Task: estimate the DD-RSH-CAM result for the Ta_Ba defect in rhombohedral TiBaO₃.
Answer: 300 K emission peak width (FWHM) for capture of a VBM hole by the +2 charge state 0.71 eV

Q: What does GGA-PBEsol give for diffusion of the pair of substitutional Mg and a vacancy on Al sites along the Σ5 (310)[001] symmetric tilt grain boundary in L12 Al3Sc (remark: not checked against measurements)?
A: The Em along [001] is 1.32 eV, the Em along [13̄0] is 2.19 eV, the migration barrier along the easiest direction, referenced to bulk is 0.30 eV and the migration barrier in the easiest direction minus the bulk's, plus the segregation energy is -1.05 eV.

Task: estimate the r2SCAN+rVV10 result for free-standing single layer of 1T-PtSe₂ with one adsorbed tin atom (remark: such values missed their lab check).
Answer: acceptor level (0/−1) above Ev 1.62 eV, acceptor level (0/−1) below Ec -0.04 eV and ε(0/-1) − E_vac -4.33 eV

Q: What does DD-r2SCAN give for In_Hf–Hᵢ in baddeleyite-type HfO₂ (most stable configuration of each charge state) (remark: the pair may not be bound; not checked against measurements)?
A: The min eig(Pij), elastic dipole tensor, q = -2, EF − E_VBM = 0 (positive for expansion) is 2.4 eV, the median eigenvalue of Pij for q = -2 and EF = Ev (positive = lattice expansion) is 8.4 eV and the largest elastic dipole eigenvalue at charge -2, Fermi energy at the valence-band maximum (positive if the lattice expands) is 18.7 eV.

Task: estimate the r2SCAN + harmonic transition-state theory result for F migration by the interstitial mechanism in NbB2 (space group P6/mmm) (in the slowest direction, along [001]) (remark: not checked against measurements; the real crystal is probably full of vacancies, unlike this ideal one; most of the impurity would be trapped at vacancies, so a measured diffusivity would be lower).
Answer: common logarithm of the diffusion constant in m² s⁻¹ at 100 °C -18.8, common logarithm of the diffusion constant in m² s⁻¹ at 400 °C -12.9, common logarithm of the diffusion constant in m² s⁻¹ at 800 °C -10.2, Arrhenius activation energy Ea of diffusion at 400 °C 0.97 eV and base-10 logarithm of the Arrhenius prefactor for diffusion in m²/s at 400 °C -5.7

Task: estimate the HSE06 on r2SCAN geometries result for an H on metal at an O vacancy holding one H (charge -1; with two electrons trapped on metals) in a-In–Ga–Zn–O with cation ratio In:Ga:Zn = 1:2:1 (remark: such values missed their lab check, which had only other elements; a learned potential made the glass; some sites may ionize in a larger cell; some sites aren't minima in HSE06; some sites include a lasting rearrangement of the glass; most sites are probably less stable than at charge +1).
Answer: arithmetic mean of the ²H C_Q magnitudes at 28 sites 0.070 MHz, smallest absolute ²H quadrupole coupling constant C_Q among 28 sites 0.030 MHz, largest absolute ²H quadrupole coupling constant C_Q among 28 sites 0.092 MHz, 1σ scatter of absolute ²H C_Q values over 28 sites 0.016 MHz, magnitude of the ²H quadrupole coupling constant C_Q (e²qQ/h), mean of 4 sites bonded to 1 Ga 0.078 MHz and magnitude of the ²H quadrupole coupling constant C_Q (e²qQ/h), mean of 5 sites bonded to 2 Ga 0.080 MHz

Task: estimate the LAK with a full core hole on r2SCAN geometries result for an O atom (neighbours Zn at 1.91 Å (which has 3 O), Ga at 1.91 Å (3 O), Zn at 1.92 Å (4 O), Zn at 2.11 Å (4 O); 2.74 Å from the defect) at an O vacancy (charge 0; the missing O was bonded to 1 In, 1 Ga and 1 Zn; nearest metals In at 1.4 Å, Ga at 1.4 Å, Zn at 2.6 Å, Zn at 3.4 Å and Zn at 3.5 Å) in a-InGaZnO₄ (low density, 5.24 g/cc) (1 eV broadening, energies calibrated against the measured ZnO peak) (remark: not checked against measurements; a learned potential made the glass).
Answer: maximum cross-section σ_max of the 1st of 4 O K-edge absorption peaks 0.99 Mb, O K-edge XAS peak cross-section (peak 2 of 4) 0.86 Mb, photoabsorption cross-section σ at the 3rd of 4 O K-edge peaks 0.53 Mb and O K-edge absorption cross section at the 4th of 4 peaks 0.41 Mb

Q: What does r2SCAN with half a core hole give for an O atom (neighbours Ga at 1.83 Å (which has 4 O), Ga at 1.92 Å (4 O), Ga at 1.96 Å (5 O), Zn at 2.39 Å (5 O); 3.71 Å from the defect) at an O vacancy (charge +2; the missing O was bonded to 3 Ga; nearest metals Ga at 1.9 Å, Ga at 2.6 Å, Ga at 2.8 Å, Ga at 3.0 Å and Ga at 3.0 Å) in amorphous oxide of Ga and Zn in the atomic ratio 5:1 (1 eV broadening, energies calibrated against the measured ZnO peak) (remark: not checked against measurements; a learned potential made the glass; includes a lasting rearrangement of the glass)?
A: The maximum cross-section σ_max of the 1st of 3 O K-edge absorption peaks is 1.38 Mb, the O K-edge XAS peak cross-section (peak 2 of 3) is 0.65 Mb and the photoabsorption cross-section σ at the 3rd of 3 O K-edge peaks is 0.48 Mb.

Task: estimate the optB88-vdW//rev-vdW-DF2 result for the reaction (CH3)3CNH2* → CH3C(CH2)(CH3)NH2* + H* on Ru(0001) precovered with 4.9 C2H5 per nm² (1.02 nm² cell) (remark: the same calculation in rev-vdW-DF2 missed its lab check on clean surfaces' barriers; the layer has a lower arrangement that the search missed; the layer rearranges into a higher form than its reference, and a lower one may exist; the search may have missed a lower arrangement of the layer).
Answer: coverage-induced shift of the transition-state energy from its clean-surface value, both relative to the gas phase 0.91 eV

Q: What does optB88-vdW//rev-vdW-DF2 give for the reaction Si2H6* → SiH3SiH2* + H* on Si-terminated PtSi(011) (axes b < a < c) precovered with 4.4 PF3 per nm² (cell cross-section 1.58 nm^2) (remark: the same calculation in rev-vdW-DF2 missed its lab check on clean surfaces' barriers; the layer rearranges into a lower form than its reference; the layer has a lower arrangement that the search missed; the barrier may be too high, as the path starts above the reactants' lowest state; counts from the reactant's rearranged layer; the top may be too high, as its layer is in a higher form than the reactant's; the search may have missed a lower arrangement of the layer)?
A: The ETS − EIS, with the adsorbed reactant as initial state is 1.38 eV.

Q: What does PBEsol ΔSCF on r2SCAN+rVV10 geometries give for a Si atom (in C2H6ClO3Si; bonded to O, C and Cl, and to O of the surface) of the adsorbed product of the step O-SiMe2Cl* + O3 → O-SiMeCl(OOOMe)* (earlier: SiMe2Cl2 binds at O-H and loses Cl as HCl) on α-cristobalite SiO₂(101) surface with 4.9 single silanol groups per nm² (adsorbed at an areal density of 0.61/nm²) (remark: not checked against measurements; the product may have lower forms)?
A: The core-level Si 2p3/2 binding-energy shift (relative to Si bonded to 2 C and 2 Cl in gaseous SiMe2Cl2) is 0.02 eV.

Q: What does RPBE on rescaled r2SCAN geometries give for a free-standing 1.59 nm diameter [0001] nanowire of WC (space group P6̄m2) (W₂₇C₂₇ per period, 54 atoms in total) (remark: functionals differ widely on its moments)?
A: The largest local magnetic moment on any atom is 0.14 μ_B, the lowest site magnetic moment (largest moment taken as positive) is -0.10 μ_B and the sum of local magnetic moments per 54-atom cell is 0.37 μ_B.

Q: What does r²SCAN give for a Ga atom (bonded to 4 O; 3.82 Å from the defect) at an O vacancy (charge 0; the missing O was bonded to 1 Ga and 3 Zn; nearest metals Zn at 1.4 Å, Ga at 1.7 Å, Zn at 2.5 Å, Zn at 2.7 Å and Zn at 2.8 Å) in amorphous oxide of Ga and Zn in the atomic ratio 1:2 (remark: not checked against measurements; a learned potential made the glass; with the core hole its sign may differ)?
A: The initial-state gallium 1s core-electron binding energy minus its mean value in the film without defects is 0.00 eV and the Ga 1s BE shift (initial state only, same atom, defective minus pristine) is 0.01 eV.

Q: What does GGA-PBEsol give for the band of the antisymmetric C-H stretch of CH3 bonded to N (the lower in wavenumber of 2 such; 9 modes per cell) at the reacting site after the step Ge-H* + Hf(NMe2)4 → Ge-Hf(NMe2)3* + HNMe2 on (111) face of germanium with one hydrogen atom chemisorbed on each outermost atom (supercell cross-section 1.2 nm²) (remark: the product may have lower forms)?
A: The intensity-weighted average harmonic wavenumber is 2923 cm⁻¹.

Q: What does r2SCAN+rVV10 give for the reaction O-H* + Ga(acac)3 → O-Ga(acac)2* + Hacac (first ligand exchange) on hydroxylated β-Ga₂O₃(010) surface (5.8 terminal OH nm⁻², 5.8 bridging OH nm⁻²) (periodic surface cell, 1.37 nm²) (remark: this method missed its lab check on barriers; the path ends above the lowest product, and the step's own rise may be far lower)?
A: The overall energy barrier including desorption (largest rise from any state to a later one) is 1.45 eV.

Task: estimate the PBE0-D3(BJ)//ωB97X-D3(BJ) result for the gas-phase dissociative ionization e⁻ + SnH3(hmds) → SnH2(hmds) + H⁺ + 2 e⁻ (hmds: bis(trimethylsilyl)amido) (remark: not checked against measurements).
Answer: thermochemical threshold at 0 K 16.64 eV

Task: estimate the HSE result for the V_Hf defect in ordered Hf₀.₅Zr₀.₅O₂ (space group Pc) (total spin moment of 1 μB in the -1 charge state and 0 μB in the -2 charge state) (remark: the host also self-traps holes; from an extrapolated curve; such barriers missed their lab check, and real ones can be far lower).
Answer: classical barrier for hole capture at charge state -2 (configuration-coordinate diagram) 0.04 eV

Task: estimate the r2SCAN ΔSCF on r2SCAN+rVV10 geometries result for a surface Zr atom (bonded to 6 O, and to O of the adsorbate; 1.1 Å below the adsorbate-free surface's top heavy atom) beside the adsorbed product of the step O-Hf(NEtMe)3* + H2O → O-Hf(NEtMe)2(OH)* + HNEtMe (earlier: Hf(NEtMe)4 binds at O-H and loses NEtMe as HNEtMe) on hydroxylated m-ZrO₂(001) slab with 7.5 bridge-bonded OH per nm² of surface (adsorbed at an areal density of 0.93/nm²) (remark: its lab check passed, but had no case like this; the product may have lower forms; less sure for a transition metal in a compound).
Answer: Zr 3d5/2 CLS relative to the substrate component -0.09 eV, initial-state term of ΔEB(Zr 3d5/2) relative to the substrate line -0.23 eV and Zr 3d5/2 XPS shift due to final-state effects, measured from the substrate's own peak 0.14 eV

Task: estimate the r²SCAN result for the P_Ge defect in alpha-quartz GeO₂ (space group P3₁21) (charge +1, C2 symmetry, local vibrational mode: the 6th highest of 9, in a phonon gap) (remark: its lab check passed, but had no case like this; may lie within the host's longitudinal optical band).
Answer: ω_harm 648 cm⁻¹

Task: estimate the HSE06 + one-dimensional multiphonon theory result for Ga_Si–Mnᵢ in Si (total spin moment of 5 μB in the +1 charge state and 4 μB in the 0 charge state) (remark: the carrier changes its orbital on the way; from an extrapolated curve; other routes probably dominate; such values missed their lab check badly, and real capture can be far faster).
Answer: σn (direct multiphonon, 300 K, q = +1) 1.7e-14 cm², σn (direct multiphonon, 150 K, q = +1) 9e-15 cm², σn (direct multiphonon, 450 K, q = +1) 2.5e-14 cm², Cn (300 K, direct multiphonon capture, defect charge q = +1 before capture) 3.5e-07 cm³/s and Eσ for electron capture near 300 K, initial charge state q = +1 0.03 eV

Q: What does binary-encounter-Bethe (BEB) theory on G0W0 levels//ωB97X-D3(BJ) give for gaseous OsO2 (name: osmium dioxide) (remark: not checked against measurements)?
A: The total electron impact ionisation cross-section at 70 eV is 8.21 Å², the total electron impact ionisation cross-section at 100 eV is 8.27 Å², the total electron impact ionisation cross-section at 200 eV is 6.97 Å², the total electron impact ionisation cross-section at 500 eV is 4.32 Å² and the total electron impact ionisation cross-section at 1000 eV is 2.68 Å².

Q: What does r2SCAN ΔSCF give for B_Ga–Beᵢ in GaN (charge +2, atom: B with 3 N at 1.45 to 1.55 Å and 1 Be at 1.89 Å, part of the defect) (remark: such values missed their lab check, which had only other elements)?
A: The ΔEB(B 1s) relative to B_Ga (q = 0) is 0.91 eV, the initial-state component of the B 1s XPS chemical shift, referenced to boron substituting for gallium in the 0 charge state is 0.91 eV and the final-state contribution to the B 1s core-level shift relative to B on the Ga site in charge state 0 is 0.00 eV.

Task: estimate the rev-vdW-DF2 result for the reaction Al(dmap)Cl2* → AlCl2* + dmap* on Al-terminated NiAl(100) (dmap: 1-dimethylamino-2-propoxide) (remark: this method puts whole depositions too far uphill).
Answer: surface reaction energy ΔE, each adsorbate in its own cell 0.24 eV

Q: What does PBEsol at r2SCAN's lattice give for Al_In–Mo_In in bixbyite In₂O₃ (space group Ia3̄) (charge +3, C1 symmetry, local vibrational mode: the 2nd highest of 3 found about its light atoms, mostly of atoms other than the defect's Al, in a phonon gap) (remark: its lab check passed, but had no case like this; the structure may be metastable in r2SCAN; further local modes may be missing)?
A: The ω_harm is 271 cm⁻¹.